{"compound": "acidic hydrolysis of the Si-Si bond of Si(SiH₃)₂(OH)-SiH₃ (Si cluster model) by H₃O⁺(aq)", "system": "with 3 extra water molecules treated explicitly, 1 mol L⁻¹ etchant, direct pathway involving no adduct", "method": "ωB97M-V/C-PCM//B3LYP-D4", "remark": "this method missed its lab check; probably too high, as the hydronium must stay beside the bond", "Gibbs free energy of the reactant complex relative to the separated reactants at 25 °C [kJ/mol]": 31.0, "relative free energy of the TS (Si-O formation, Si-Si cleavage and 3 H transfers, separated reactants = 0, 25 °C) [kJ/mol]": 185.2, "relative Gibbs energy of the post-reaction complex (25 °C, separated reactants as zero) [kJ/mol]": -42.8}
{"compound": "amorphous In-Ga-Zn oxide (In:Ga:Zn = 2:1:3)", "system": "O atom (bonded to 1 In and 2 Zn; to 2 In and 2 Zn without the defect; 3.07 Å from the defect) at an O vacancy (charge +2; the missing O was bonded to 2 In and 2 Zn; nearest metals Zn at 2.5 Å, Zn at 2.5 Å, In at 2.5 Å, In at 3.0 Å and Zn at 3.1 Å)", "method": "r2SCAN", "remark": "not checked against measurements; a learned potential made the glass; without the cell's charged background, about 0.2 eV higher per unit of positive charge; with the core hole its sign may differ", "O 1s XPS binding energy shift (initial-state approximation) referenced to the mean of all O sites in the defect-free film [eV]": -0.35, "ΔEB(O 1s, initial state) with respect to the same site in the defect-free cell [eV]": 0.10}
{"compound": "bare Rh(111) surface", "system": "surface Rh atom (bonded to 9 Rh, and to O of the adsorbate; 0.1 Å above the adsorbate-free surface's top heavy atom) beside intact adsorbed HCOOH, at a coverage of 1.01/nm²", "method": "r²SCAN on r²SCAN+rVV10 geometries", "remark": "at best metastable, as a reacted form is lower", "atoms-in-molecules (AIM) charge on Rh in the ground state [e]": 0.13, "Bader charge of Rh with the core hole (hole charge included) [e]": 0.01}
{"compound": "α-Al₂O₃", "system": "N-for-O substitution, defect charge -1, concentration 1e20 cm⁻³, carrier-phonon scattering not included", "method": "HSE06 (partly with r²SCAN force constants) + T-matrix and Boltzmann transport", "remark": "the same calculation in r2SCAN missed its lab check on dopants that give free carriers", "average phonon-defect scattering rate at 2 THz due to the mass difference only [ns⁻¹]": 0.00038, "average phonon-defect scattering rate at 3 THz due to the mass difference only [ns⁻¹]": 0.0019, "average phonon-defect scattering rate at 4 THz due to the mass difference only [ns⁻¹]": 0.0060, "average phonon-defect scattering rate at 6 THz due to the mass difference only [ns⁻¹]": 0.031, "average phonon-defect scattering rate at 8 THz due to the mass difference only [ns⁻¹]": 0.072, "average phonon-defect scattering rate at 12 THz due to the mass difference only [ns⁻¹]": 2.2}
{"compound": "TiCl₄/TiSi₂(021) adsorption system (C49 phase, Si outermost layer, axes ordered a < c < b)", "method": "rev-vdW-DF2", "ΔZPE_ads [eV]": 0.01, "Bader net charge Q_ads [e]": -0.14, "adsorption-induced work function change at a coverage of one adsorbate per 1.36 nm² [eV]": 0.15, "highest harmonic vibrational frequency of the adsorbate [cm⁻¹]": 476}
{"compound": "V_O defect in amorphous Ga₂O₃", "system": "realization no. 4 of the 180-atom cell", "method": "r2SCAN", "remark": "a learned potential made the glass; not checked against measurements; corrected for the glass's own relaxation; a lower path may be missing", "percolation threshold energy for long-range hopping above the most stable site, charge state +2 [eV]": 1.55}
{"compound": "reaction Co(CH2CHCH2)(CO)3(g) → Co(s) + 1/2 C2H4(g) + C2H2(g) + 3 CO(g) + 1/2 H2(g)", "method": "RPBE//rev-vdW-DF2", "remark": "this method missed its lab check, putting depositions too far uphill", "reaction energy from total electronic energies [eV]": 4.28, "reaction free energy ΔG(T = 200 °C, pi = 1 bar for each gas) [eV]": 1.16, "reaction free energy ΔG(T = 300 °C, pi = 1 bar for each gas) [eV]": 0.59, "reaction free energy ΔG(T = 400 °C, pi = 1 bar for each gas) [eV]": 0.02}
{"compound": "the gas-phase dissociative ionization e⁻ + TiCl(OMe)2 → Ti(OMe)2⁺ + Cl + 2 e⁻", "method": "r²SCAN-D4//ωB97X-D3(BJ)", "remark": "not checked against measurements", "0 K thermochemical limit for the reaction [eV]": 11.36}
{"compound": "non-crystalline HfO₂ with 6.7 surface OH groups per square nanometer", "system": "reaction Hf(NMe2)4 → HfC8H24N4(H)* (in which the surface's O-H bond parts, with what it took from the surface in brackets; Hf(NMe2)4 = tetrakis(dimethylamido)hafnium) at a full inhibitor layer of trimethoxy(phenyl)silane (bound by SiPh(OMe)3 + H* → SiC8H11O2* + CH4O; 2.5 per nm²), supercell area of 1.19 nm²", "method": "rev-vdW-DF2//r²SCAN+rVV10", "remark": "not checked against measurements; a surface atom is drawn up, over an unknown barrier; an unconfirmed saddle; one patch of a glass that a learned potential made", "ΔETS (vs. separated reactants) [eV]": 0.93, "transition-state energy relative to the adsorbed state [eV]": 1.64, "shift of the transition-state energy by the inhibitor, inhibited less uninhibited surface, each at its best site [eV]": 2.81}
{"compound": "gas-phase EI fragmentation pathway Ni(CO)₂(PH₃) + e⁻ → [Ni(CO)(PH₃)]⁺ + CO + 2e⁻", "method": "ωB97M-V//ωB97X-D3(BJ)", "remark": "not checked against measurements; unsure, as CCSD(T) disagrees; the double hybrid and the other functionals disagree", "0 K thermochemical limit for the reaction [eV]": 7.77}
{"compound": "freestanding Hf₀.₅Zr₀.₅O₂ membrane with (010) faces and 6 cation layers, derived from the antipolar orthorhombic Pbca polymorph", "system": "orientation given for a 10.0 Å × 5.2 Å × 5.1 Å cell, alternating hafnium and zirconium planes, biaxial strain ε = -1.5%, bare surfaces", "method": "r²SCAN+rVV10", "remark": "this method missed its lab check", "percentage change from bulk in the separation of cation layers 1 and 2 (labelled from the surface whose vacuum level is higher) [%]": -1.6, "percentage change from bulk in the separation of cation layers 2 and 3 (labelled from the surface whose vacuum level is higher) [%]": 0.7, "percentage change from bulk in the separation of cation layers 3 and 4 (labelled from the surface whose vacuum level is higher) [%]": -0.2, "percentage change from bulk in the separation of cation layers 4 and 5 (labelled from the surface whose vacuum level is higher) [%]": 0.6, "percentage change from bulk in the separation of cation layers 5 and 6 (labelled from the surface whose vacuum level is higher) [%]": -1.9}
{"compound": "C_S–V_S complex with both defects in the same S plane of free-standing monolayer 2H-MoS₂", "method": "rev-vdW-DF2", "stable charge state at midgap Fermi level [e]": 0.00}
{"compound": "Cu", "space_group": "Fm-3m", "system": "substitutional Se impurity", "method": "PBEsol + defect scattering theory", "specific residual resistivity (dilute limit) [μΩ cm per at.%]": 8.56}
{"compound": "perovskite polymorph of SrTiO₃", "system": "epitaxial (110) film at -2% misfit strain, orthorhombic Imma", "method": "LDA", "remark": "not checked against measurements", "energy of the strained cell relative to the stress-free cell [meV per formula unit]": 48.6, "mean in-plane stress σ∥ (tension positive) [GPa]": -7.4}
{"compound": "BuSH adsorbed on bare Ru(0001)", "system": "molecularly adsorbed at 0.99 per nm²", "method": "rev-vdW-DF2", "remark": "the same calculation in r2SCAN+rVV10 missed its lab check; at best metastable, as a reacted form is lower in r2SCAN+rVV10", "adsorption energy E_ads (negative = exothermic) [eV]": -1.84}
{"compound": "nitrogen substituting for oxygen in amorphous InGaZnO₄ generated with a cooling rate of 3 K/ps", "system": "O site coordinated by one Ga (1.85 Å), one Zn (1.96 Å) and two In (2.16, 2.38 Å) in the pristine host", "method": "HSE06", "remark": "a learned potential made the glass; not checked against measurements, and a related check on crystals missed; one site in one model", "V_O filling energy per ½N₂ (charge 0 vacant, -1 occupied, εF at the CBM, negative if energy is released) [eV]": -0.32, "V_O filling energy per ½N₂ (charge +2 vacant, -1 occupied, εF at the CBM, negative if energy is released) [eV]": -1.96}
{"compound": "amorphous phase of In-Ga-Zn-O with 1:1:2 cation stoichiometry", "system": "Zn atom (bonded to 5 O; to 4 O without the defect; 2.97 Å from the defect) at an O vacancy (charge +2; the missing O was bonded to 1 In, 1 Ga and 2 Zn; nearest metals Zn at 1.8 Å, In at 2.3 Å, Zn at 2.5 Å, Zn at 3.0 Å and Ga at 3.1 Å)", "method": "r2SCAN", "remark": "not checked against measurements; a learned potential made the glass; includes a lasting rearrangement of the glass; without the cell's charged background, about 0.2 eV higher per unit of positive charge; with the core hole its sign may differ", "Zn 1s XPS binding energy shift (initial-state approximation) referenced to the mean of all Zn sites in the defect-free film [eV]": 0.02, "ΔEB(Zn 1s, initial state) with respect to the same site in the defect-free cell [eV]": -0.22}
{"compound": "glassy In₂O₃", "system": "O atom (bonded to 3 In; 3.72 Å from the defect) at an O vacancy (charge +2; the missing O was bonded to 3 In; nearest metals In at 2.5 Å, In at 2.9 Å, In at 3.2 Å, In at 3.6 Å and In at 3.8 Å)", "method": "r2SCAN", "remark": "such values missed their lab check; a learned potential made the glass; includes a lasting rearrangement of the glass", "¹⁷O quadrupolar coupling constant C_Q [MHz]": -4.62, "EFG tensor asymmetry": 0.73}
{"compound": "short-circuited TiN(111)/Pca2_1-ZrO₂(001)/TiN(111) heterostructure with each electrode terminated by its Ti plane", "system": "4 cation planes thick, rock-salt TiN strained to fit the film, abrupt single-domain model, polarization counted from cubic fluorite, polarity named as it started, planes counted from the interface that the polarization points away from", "method": "r²SCAN+rVV10", "remark": "not checked against measurements; the film distorted out of its phase", "mean net Bader charge on the cations of cation layer 1 [e]": 2.14, "mean net Bader charge on the cations of cation layer 2 [e]": 2.67, "mean net Bader charge on the cations of cation layer 3 [e]": 2.66, "mean net Bader charge on the cations of cation layer 4 [e]": 1.98}
{"compound": "the gas-phase dissociation CI4 → CI3 + I", "method": "B2GP-PLYP-D3(BJ)//ωB97X-D3(BJ)", "remark": "not checked against measurements", "bond dissociation energy at 0 K [eV]": 1.67}
{"compound": "monoclinic (P21/c) Hf0.25Zr0.75O2 with uncompensated vacancies on 1.56% of the O sites", "system": "stress-free, one quasi-random Zr24Hf8O63 cell", "method": "HSE06", "remark": "not checked against measurements", "mean static dielectric constant at fixed strain": 18.6, "ε∞ (mean)": 4.61, "smallest principal value of εr^S (static)": 15.6, "intermediate principal static dielectric constant at constant strain": 19.1, "largest principal static relative permittivity ε^S": 21.0}
{"compound": "interstitial oxygen impurity at the Σ9 (114)[1-10] symmetric tilt grain boundary in body-centred cubic tungsten", "system": "oxygen at an areal density of one atom per 0.21 nm² of interface, tensile loading normal to the interface at 0 K, transverse lattice held constant, 34-site bicrystal with a minimum width of 4.5 Å and interfaces 13 Å apart, strain based on the impurity-free bicrystal's length", "method": "r2SCAN", "remark": "a rearranged structure's, as its atoms slid first", "distance between the O-W neighbours that the load stretches most (at the highest stress) [Å]": 3.65, "radius of the largest void, to the nearest nucleus (at the highest stress) [Å]": 2.6, "largest lateral slip between neighbouring atoms (at the highest stress) [Å]": 1.2}
{"compound": "P substituting for Al at the coincidence interface of NiAl(110) with bcc Ta(110)", "system": "Γ = 1/0.70 atoms/nm², 2:3 interface supercell, twisted by 0°, Ta lattice strained 0.1% and 0.1%", "method": "r2SCAN", "remark": "not checked against measurements; an idealized interface, with no sites tried inside the Ta", "min E_seg vs. substitutional solute in bulk NiAl (E_seg < 0: segregation favored) [eV]": -0.75}
{"compound": "α-GeTe", "system": "C-for-Te substitution", "method": "DD-RSH-CAM", "nearest-neighbour C–Ge distance, charge state -2 [angstrom]": 2.06, "carbon displacement from the lattice site in the -2 charge state [angstrom]": 0.59}